Within DFT (r2SCAN), ZrO(SO4) (Pnma) is found to have a density ρ of 2.99 g/cm3.
Within r2SCAN+rVV10, Pa2SCl8 (No. 12) is found to have a mh* along a of 1.6 m₀ and a hole eff. mass (b direction) of 3.0 m₀.